Simulation summary

DFT (r2SCAN) gives MgBeSn2As4 (I-4) a reciprocal of the direction-averaged inverse hole effective mass of 0.178 m₀. HISS predicts that CsHgBrI2 (P2_1/m) (remark: doubtful) has a reciprocal of the direction-averaged inverse hole effective mass of 0.970 m₀. vdW-DF3-opt1 predicts that YScAl2N4 (R3m) has a reciprocal of the direction-averaged inverse hole effective mass of 0.419 m₀. DFT-LDA gives AlGaSe2 (Cm) a reciprocal of the direction-averaged inverse hole effective mass of 0.278 m₀ and a mixing enthalpy with respect to R-3m GaSe and R-3m AlSe of -14.50 meV atom⁻¹. r²SCAN+rVV10 gives a sheet of Pb2GeBr6 (P-31m) (4 layers) a reciprocal of the direction-averaged inverse hole effective mass of 1.695 m₀. DFT (r2SCAN) gives Sn2SiSe4 (Cm) a reciprocal of the direction-averaged inverse hole effective mass of 0.234 m₀. r²SCAN+D3(BJ) predicts that Nb3VO10 (Pm) (remark: doubtful) has a reciprocal of the direction-averaged inverse hole effective mass of 2.997 m₀. DFT (PBEsol) gives Cu2MoWO7 (P-1) a reciprocal of the direction-averaged inverse hole effective mass of 1.515 m₀, a modulus of rigidity (Hill average) of 24.72 GPa, a Young's modulus E in the Hill approximation of 66.91 GPa, a maximum phonon frequency at Γ (simulation cell) of 938.9 cm^-1, a mixing enthalpy with respect to P-1 Cu2Mo2O7 and P-1 Cu2W2O7 of -3.295 meV atom⁻¹ and a Voigt-Reuss-Hill Poisson ratio ν_VRH of 0.354.